Compound	System	Theory	Shortest Cu-Cu bond length at the adsorbate/surface interface [Å]	Minimum adsorbate–surface Cu–Al distance [Å]	Minimum adsorbate–surface O–Al distance [Å]	Minimum adsorbate–surface C–Al distance [Å]	Minimum adsorbate–surface F–Al distance [Å]	Longest copper-oxygen bond length in the adsorbate [Å]
Cu(hfac)2 adsorbed on Al-terminated θ-CuAl2(001)	hfac: hexafluoroacetylacetonate	rev-vdW-DF2	2.41	2.55	1.76	2.10	2.31	2.14